DFT results

Task: estimate the GAM result for Na2InNbO4 in I-42m (remark: doubtful: it relaxed to a cell whose proportions differ from the given one's by over 8%).
Answer: lowest optical phonon frequency at Γ (imaginary shown as negative) -71.54 cm-1, average high-frequency dielectric constant 3.824, direction-averaged n(0) 1.955 and Δn (ne − no) -0.171

Task: estimate the PBEsol result for NaAlAsH in P6_3mc (on the lattice of NaAlPH).
Answer: lowest optical phonon frequency at Γ (imaginary shown as negative) 65.34 cm-1

Task: estimate the PBEsol result for ordered Cd0.5Zn0.5Se0.5Te0.5 in P3m1 (-3% biaxial strain in the (0001) plane).
Answer: lowest optical phonon frequency at Γ (imaginary shown as negative) 21.55 cm-1

Q: What does HSE06 give for HfNbCN in I4_1md?
A: The lowest optical phonon frequency at Γ (imaginary shown as negative) is 157.5 cm-1.

Q: What does HSE06 give for chalcopyrite ZnSnP2 in I-42d (-0.8% uniaxial strain along [001])?
A: The lowest optical phonon frequency at Γ (imaginary shown as negative) is 86.31 cm-1.

Q: What does r2SCAN give for ordered Al2CS0.5Se0.5 in I-4 (+5.4% shear strain between [100] and [001])?
A: The lowest optical phonon frequency at Γ (imaginary shown as negative) is 173.0 cm-1, the average high-frequency dielectric constant is 6.351 and the direction-averaged n(0) is 2.520.

Task: estimate the PBEsol result for RuCu in Amm2.
Answer: lowest optical phonon frequency at Γ (imaginary shown as negative) 110.0 cm-1, electron-phonon coupling constant λ 0.596 and electron mean free path at room temperature 3.022 nm

Task: estimate the optPBE-vdW result for AgIn4AlSe8 in P-42m.
Answer: lowest optical phonon frequency at Γ (imaginary shown as negative) 33.25 cm-1

Q: What does BEEF-vdW give for MoCo in P4/mmm?
A: The lowest optical phonon frequency at Γ (imaginary shown as negative) is 173.4 cm-1.

Q: What does PET-OMAD-S (machine-learned potential) give for Hf2Ti2O in P4/mmm (+2% uniaxial strain along [110])?
A: The lowest optical phonon frequency at Γ (imaginary shown as negative) is 125.2 cm-1.

Q: What does HSE06 give for RhP in P6_3/mmc?
A: The lowest optical phonon frequency at Γ (imaginary shown as negative) is 44.29 cm-1.

Q: What does PBEsol give for Ti2V3Cu in R-3m?
A: The lowest optical phonon frequency at Γ (imaginary shown as negative) is 115.7 cm-1.